Computed values

crystal	symmetry	theory	lattice constant a [Å]	lattice constant b [Å]	lattice constant c [Å]	density [g/cm³]	mean distance to the nearest neighbour [Å]	shortest distance between two atoms [Å]
TiSiO4 (titanium orthosilicate)	Cmmm	DFT (PBE)	6.298	6.363	2.804	4.137	1.840	1.820
MnVO4	Pmn21	DFT (PBE)	2.865	9.338	4.769	4.421	1.895	1.880